Relaxed structures from a DFT study of an O vacancy near the interface of orthorhombic HfO2(100) on amorphous SiO2

They can include metastable forms and reference structures, such as a clean host or a free molecule. Learned potentials proposed many of the starting structures, and made any amorphous part.

A periodic cell (Hf100O347Si74, charge -1, net moment 1 μB), relaxed in HSE06:
521
Lattice="11.312 11.2991 0 -11.2096 11.2991 0 0 0 25.829" pbc="T T T"
O -1.615 7.971 0.013
O -0.094 10.217 0.038
O -1.563 19.272 0.019
O -0.041 21.515 0.041
O 6.763 12.375 0.148
O 2.876 6.008 0.163
O -6.321 7.639 0.226
O 4.939 7.636 0.222
O -4.497 12.377 0.15
O 2.929 17.308 0.16
O 0.343 6.767 0.324
O -4.022 8.847 0.266
O 7.238 8.845 0.267
O -1.937 13.21 0.294
O 9.324 13.205 0.292
O 0.397 18.069 0.327
O -8.813 10.918 0.389
O 2.445 10.918 0.389
O -6.34 15.449 0.42
O 4.924 15.451 0.417
Hf -2.186 4.116 0.955
Hf 1.091 4.961 0.969
Hf -8.816 13.134 0.951
Hf 2.445 13.133 0.954
Hf -2.133 15.419 0.958
Hf 1.146 16.264 0.974
Hf -7.714 9.295 1.1
Hf 3.547 9.296 1.099
Hf -0.01 8.572 1.196
Hf 0.04 19.871 1.203
Hf 4.619 5.871 1.299
Hf -4.457 10.685 1.264
Hf 6.804 10.685 1.266
Hf 4.667 17.169 1.302
Hf -3.069 7.38 1.405
Hf -0.79 11.908 1.436
Hf 10.472 11.907 1.436
Hf -5.334 14.095 1.357
Hf 5.926 14.095 1.353
Hf -3.017 18.679 1.409
O -2.507 10.71 1.75
O -0.397 3.699 1.846
O 8.752 10.71 1.755
O -6.991 12.906 1.785
O 4.27 12.908 1.789
O -0.343 15 1.849
O -4.708 6.192 1.88
O 1.853 8.429 1.896
O -4.654 17.487 1.879
O 1.903 19.73 1.899
O 0.939 1.09 2.446
O 2.009 3.39 2.431
O -5.953 10.051 2.399
O 5.313 10.056 2.409
O 0.99 12.389 2.448
O -3.544 14.623 2.421
O 7.714 14.623 2.413
O 2.06 14.687 2.437
O -2.408 5.59 2.573
O -1.378 7.904 2.555
O 4.152 7.878 2.646
O -2.355 16.891 2.574
O -1.329 19.206 2.562
O 3.198 5.566 2.653
O -7.116 7.874 2.65
O -0.271 10.191 2.671
O -4.754 12.313 2.72
O 6.511 12.314 2.717
O 3.24 16.863 2.651
O -0.223 21.491 2.675
O 0.715 6.121 2.94
O 0.763 17.424 2.943
O -3.786 8.644 2.983
O 7.475 8.642 2.989
O -8.248 10.681 3.019
O 3.017 10.683 3.021
O -5.923 15.311 3.023
O 5.334 15.315 3.018
O -1.497 1.623 3.106
O -1.446 12.922 3.108
Hf 0.256 2.835 3.612
Hf -4.23 5.095 3.644
Hf 2.417 7.298 3.615
Hf -6.622 11.808 3.602
Hf 4.647 11.813 3.608
Hf 0.307 14.136 3.616
Hf -4.176 16.398 3.646
Hf 2.458 18.598 3.623
Hf -2.024 9.656 3.712
Hf 9.233 9.66 3.719
Hf 3.416 4.058 4.013
Hf -0.998 6.273 4.017
Hf -5.63 8.553 3.965
Hf 5.633 8.561 3.975
Hf -10.005 10.829 3.982
Hf 1.259 10.834 3.978
Hf -3.294 13.105 4.017
Hf 7.968 13.106 4.018
Hf 3.465 15.358 4.016
Hf -0.948 17.581 4.026
O -0.96 4.221 4.514
O -5.457 6.5 4.479
O 5.804 6.505 4.476
O 1.246 8.752 4.497
O -3.197 11.055 4.524
O 8.062 11.057 4.542
O -7.724 13.266 4.456
O 3.537 13.265 4.465
O -0.907 15.523 4.519
O 1.293 20.053 4.509
O 0.509 1.281 5.014
O -1.733 8.072 5.045
O -6.218 10.313 5.012
O 5.039 10.321 5.029
O 0.558 12.581 5.014
O -3.942 14.854 5.047
O 7.321 14.852 5.036
O 2.74 5.803 5.107
O 2.786 17.101 5.107
O -1.685 19.378 5.052
O 1.667 3.536 5.205
O -2.827 5.801 5.201
O -7.337 8.046 5.245
O 3.921 8.051 5.235
O -0.591 10.336 5.243
O 1.721 14.831 5.213
O -2.773 17.101 5.195
O -0.55 21.641 5.248
O -5.057 12.591 5.303
O 6.193 12.596 5.291
O 0.175 6.515 5.715
O -4.339 8.791 5.675
O 6.916 8.802 5.693
O -8.804 11.048 5.709
O 2.45 11.044 5.712
O -2.087 13.319 5.745
O 9.175 13.317 5.743
O -6.561 15.545 5.712
O 4.701 15.55 5.712
O 0.223 17.813 5.722
Hf -2.2 4.061 6.288
Hf 4.553 6.324 6.269
Hf 0.069 8.596 6.254
Hf -4.444 10.848 6.267
Hf 6.812 10.868 6.281
Hf -8.922 13.092 6.261
Hf 2.349 13.087 6.274
Hf -2.15 15.369 6.282
Hf 4.601 17.613 6.271
Hf 0.093 19.911 6.284
Hf 1.355 5.115 6.647
Hf -3.182 7.392 6.587
Hf -7.64 9.633 6.607
Hf 3.625 9.636 6.61
Hf -0.895 11.926 6.597
Hf 10.365 11.922 6.616
Hf 1.397 16.41 6.649
Hf -3.127 18.696 6.6
Hf -5.384 14.165 6.652
Hf 5.88 14.163 6.66
O -4.868 6.21 7.109
O 1.91 8.513 7.12
O -4.815 17.47 7.089
O 1.948 19.825 7.134
O -0.364 3.972 7.157
O -2.628 10.786 7.157
O 8.611 10.816 7.205
O -7.105 13.03 7.174
O 4.154 13.027 7.203
O -0.319 15.247 7.153
O 0.826 1.138 7.577
O -1.402 7.928 7.624
O -5.881 10.194 7.63
O 0.873 12.43 7.577
O -1.347 19.212 7.63
O 3.142 5.641 7.672
O 5.381 10.206 7.662
O -3.609 14.713 7.698
O 7.64 14.744 7.674
O 3.184 16.937 7.67
O -2.515 5.664 7.817
O -7.01 7.937 7.841
O 4.269 7.944 7.829
O -0.272 10.172 7.791
O -2.465 16.946 7.811
O -0.246 21.488 7.798
O 1.982 3.377 7.899
O -4.724 12.444 7.941
O 6.538 12.474 7.914
O 2.026 14.673 7.912
O 0.765 6.238 8.332
O 7.491 8.428 8.334
O -3.766 8.53 8.32
O 0.811 17.526 8.34
O -1.524 1.786 8.382
O -8.21 10.77 8.361
O 3.057 10.772 8.356
O -1.479 13.033 8.407
O -5.975 15.231 8.411
O 5.277 15.247 8.409
Hf 0.183 2.87 8.918
Hf -4.336 5.167 8.887
Hf 2.506 7.395 8.857
Hf -2.073 9.695 8.855
Hf -6.502 11.922 8.927
Hf 0.222 14.171 8.922
Hf -4.295 16.499 8.886
Hf 2.538 18.686 8.859
Hf 9.047 9.772 8.954
Hf 4.8 11.903 8.958
Hf -10.077 10.756 9.122
Hf 1.212 10.786 9.126
Hf -1.088 6.391 9.166
Hf -1.057 17.717 9.16
Hf 3.412 4.006 9.326
Hf -5.583 8.654 9.273
Hf 5.692 8.708 9.285
Hf -3.32 13.208 9.323
Hf 3.463 15.301 9.331
Hf 7.974 13.122 9.359
O 1.205 8.73 9.626
O 1.258 20.013 9.648
O -5.583 6.562 9.672
O 5.679 6.575 9.667
O -0.975 4.331 9.819
O -0.937 15.624 9.806
O -3.03 11.209 9.934
O -7.702 13.238 9.956
O 3.573 13.236 9.97
O 0.597 1.199 10.083
O 0.664 12.524 10.084
O 2.718 5.794 10.225
O -1.702 8.131 10.209
O -6.118 10.421 10.218
O 2.775 17.1 10.234
O -1.671 19.435 10.233
O -0.602 10.336 10.324
O 4.957 10.403 10.349
O -0.551 21.596 10.338
O -2.884 5.94 10.37
O -3.941 14.993 10.382
O 7.313 14.976 10.392
O -2.831 17.24 10.368
O 3.853 8.133 10.484
O -7.391 8.154 10.513
O 1.594 3.512 10.59
O -5.058 12.742 10.591
O 6.215 12.709 10.572
O 1.649 14.822 10.602
O -4.291 8.911 10.943
O 0.013 6.548 10.993
O 6.951 8.892 10.963
O -6.579 15.573 11.027
O 4.683 15.575 11.036
O 0.043 17.83 10.993
O -2.176 2.202 11.15
O -9.007 10.803 11.096
O 2.204 10.819 11.089
O -2.105 13.493 11.121
Hf 4.451 6.37 11.399
Hf 0.145 8.637 11.409
Hf 4.501 17.666 11.412
Hf 0.155 19.923 11.418
Hf -2.261 4.25 11.464
Hf -9.054 12.829 11.476
Hf 2.211 12.846 11.481
Hf -2.199 15.55 11.457
Hf -4.558 10.918 11.634
Hf 6.682 10.895 11.607
Hf -1.263 11.706 11.644
Hf 10.01 11.716 11.609
Hf 1.231 5.245 11.818
Hf -3.05 7.529 11.813
Hf 1.279 16.551 11.823
Hf -3.002 18.816 11.826
O -4.895 6.332 12.136
Hf -5.317 14.335 12.076
Hf 5.95 14.326 12.075
O -4.843 17.604 12.134
Hf 3.38 9.499 12.205
O 1.841 8.235 12.252
Hf -7.936 9.449 12.275
O 1.858 19.494 12.279
O 8.44 10.974 12.447
O -0.448 3.98 12.49
O -0.394 15.274 12.488
O 0.307 1.485 12.584
O -2.829 11.047 12.553
O 0.33 12.776 12.591
O 3.008 5.786 12.786
O 3.058 17.084 12.802
O -1.384 8.156 12.854
O -0.304 10.292 12.898
O -7.752 12.319 12.927
O 3.531 12.287 12.905
O -1.34 19.437 12.878
O -0.243 21.572 12.898
O -2.5 5.782 12.956
O -6.113 10.356 13.036
O -2.446 17.068 12.953
O -6.655 7.708 13.137
O 4.616 7.703 13.108
O 5.176 10.335 13.079
O 6.136 12.548 13.08
O -5.135 12.555 13.093
O 1.898 3.296 13.23
O 1.947 14.562 13.239
O -3.749 15.07 13.195
O 7.502 15.086 13.203
Si 0.293 2.871 13.383
Si 0.334 14.164 13.39
Si -5.172 7.201 13.543
Si 6.084 7.178 13.539
O -3.984 8.241 13.519
O 7.278 8.21 13.536
O -6.666 14.716 13.56
O 4.591 14.701 13.557
O 0.808 5.851 13.736
Si -6.441 11.81 13.736
Si 4.84 11.797 13.741
O 0.855 17.123 13.75
Si -0.937 9.255 13.982
Si -0.893 20.555 13.988
Si -3.462 5.136 14.112
O 2.74 9.863 14.098
Si -3.411 16.421 14.108
O -8.542 9.837 14.154
Si 3.165 3.516 14.345
Si 2.288 6.122 14.271
Si 3.217 14.798 14.35
Si 2.332 17.404 14.288
O -4.793 5.988 14.592
O -4.752 17.258 14.588
O -0.25 2.68 14.842
O 0.341 8.716 14.791
O -0.214 13.981 14.85
O 0.367 20.007 14.824
O 2.895 4.891 15.138
O 2.57 7.439 15.133
Si 1.922 8.928 15.101
O -2.059 9.59 15.101
O 9.184 9.604 15.095
O 2.946 16.171 15.145
O 2.593 18.715 15.168
Si 1.942 20.203 15.155
O -6.468 11.975 15.366
O 4.817 11.983 15.368
O 2.903 13.641 15.445
O -8.37 13.654 15.434
O -2.524 16.274 15.448
O -2.578 4.978 15.454
O -10.826 11.595 15.958
O 0.436 11.606 15.962
Si -0.225 1.766 16.169
Si -0.189 13.067 16.177
Si -7.133 13.128 16.322
Si 4.15 13.128 16.329
O -1.755 7.343 16.42
O -1.733 18.651 16.414
O -6.19 14.455 16.492
O 5.088 14.458 16.503
Si -2.038 8.933 16.594
O 1.856 9.533 16.628
O -1.74 12.862 16.583
O 9.534 12.873 16.571
Si -2.022 20.241 16.587
Si -1.87 5.76 16.691
Si -1.832 17.067 16.686
O 1.867 20.812 16.678
O -0.477 5.006 17.029
O -0.437 16.32 17.038
Si 0.619 10.451 17.106
Si 0.63 21.752 17.121
O 0.557 2.627 17.291
O 0.587 13.931 17.299
O -3.756 14.387 17.26
O 7.522 14.38 17.279
O -3.456 9.147 17.405
O 7.765 9.152 17.392
O -0.786 9.646 17.359
O -0.782 20.959 17.367
Si -5.213 14.892 17.699
Si 6.066 14.893 17.71
O -7.555 12.697 17.834
O 3.731 12.695 17.841
Si -2.568 13.478 17.819
Si 8.717 13.471 17.822
Si -0.21 3.804 18.092
O -2.65 5.565 18.077
Si -0.179 15.112 18.097
O -5.157 16.464 18.108
O 6.126 16.466 18.115
O -2.622 16.87 18.066
O -10.364 11.285 18.479
O 0.966 11.253 18.475
O -1.561 3.093 18.671
O -3.222 12.278 18.666
O 8.087 12.253 18.657
O -1.537 14.405 18.666
Si -4.177 8.909 18.865
Si 7.051 8.911 18.855
Si -3.942 5.807 18.974
O -5.685 14.065 19.001
O 5.593 14.069 19.014
Si -3.914 17.108 18.962
O -5.792 9.051 19.152
O 5.438 9.057 19.152
O 0.666 4.314 19.321
O -3.951 7.376 19.27
O 7.275 7.378 19.254
Si -6.984 13.158 19.297
Si 4.295 13.159 19.305
O 0.698 15.61 19.33
O 1.257 6.886 19.669
O 1.322 18.176 19.665
O -3.464 9.942 19.884
O 7.77 9.934 19.879
Si 0.343 10.926 19.927
O -1.201 11.283 19.949
Si -2.78 11.397 19.939
Si 0.385 22.216 19.945
Si 8.471 11.379 19.953
O 0.603 20.639 20.049
O 0.516 9.347 20.079
O 10.045 11.231 20.051
O -6.52 11.851 20.098
O 4.763 11.856 20.111
O -7.937 13.965 20.349
O -3.816 5.062 20.394
Si 1.157 5.422 20.353
O -8.176 8.698 20.374
O 3.061 8.712 20.381
O 3.335 13.965 20.352
O -3.776 16.367 20.382
Si 1.201 16.717 20.356
Si 1.602 19.507 20.545
Si 1.529 8.216 20.555
Si -6.571 8.779 20.571
Si 4.668 8.783 20.575
O 2.631 5.098 20.891
O 2.671 16.386 20.901
O -10.212 11.736 21.12
O 1.026 11.749 21.119
O 8.02 12.192 21.247
O -6.14 15.635 21.2
O 5.118 15.653 21.199
O -6.064 7.438 21.326
O 5.176 7.439 21.325
O -3.189 12.188 21.262
Si 3.553 3.897 21.402
Si 3.607 15.196 21.406
O 0.188 5.501 21.651
O -6.204 9.921 21.662
O 5.039 9.919 21.672
Si -6.527 11.489 21.678
Si 4.727 11.489 21.69
Si -4.638 15.919 21.667
Si 6.621 15.92 21.674
O 0.23 16.811 21.651
O 1.066 7.918 22.079
O 1.126 19.222 22.07
O -3.972 14.569 22.227
O 7.267 14.564 22.241
O -7.943 11.75 22.347
O 3.301 11.756 22.335
Si -3.96 12.975 22.402
Si 7.28 12.971 22.41
Si -9.517 11.958 22.544
Si 1.73 11.966 22.54
O -5.454 12.377 22.493
O 5.789 12.369 22.527
O -4.767 5.774 22.81
Si 0.453 6.602 22.817
O -4.722 17.074 22.801
Si 0.506 17.912 22.815
Si -5.8 7.024 22.872
Si 5.454 7.024 22.869
O 3.343 3.663 22.995
O 3.402 14.957 23
O 1.377 2.129 23.14
O 1.423 13.436 23.142
O 4.081 6.689 23.631
O 4.135 17.991 23.628
O -0.906 6.749 23.667
O -5.096 8.221 23.73
O 6.161 8.22 23.727
O -10.013 10.876 23.653
O 1.24 10.883 23.651
O -0.85 18.06 23.67
O 1.616 6.208 23.846
O -3.13 12.715 23.768
O 8.131 12.708 23.764
O 1.67 17.513 23.841
Si 2.496 2.845 24.115
Si 2.548 14.144 24.118
Si 2.877 18.252 24.649
Si 2.823 6.951 24.651
O -7.906 13.038 24.944
O 3.35 13.034 24.945
O 2.657 8.475 25.152
Si -5.397 8.675 25.233
Si 5.865 8.673 25.232
Si -10.112 11.06 25.239
Si 1.147 11.063 25.237
O 2.711 19.775 25.151
Si -1.114 6.428 25.258
Si -3.307 13.225 25.263
Si 7.955 13.22 25.259
Si -1.059 17.73 25.261
O 1.866 3.571 25.479
O -0.624 4.786 25.515
O 1.92 14.872 25.484
O -0.57 16.088 25.518
O -6.064 10.097 25.621
O 5.195 10.095 25.625
O -3.796 14.721 25.621
O 7.466 14.717 25.614
O 0.583 1.224 25.754
O -2.66 5.885 25.805
O 0.633 12.526 25.756
O -2.606 17.187 25.805
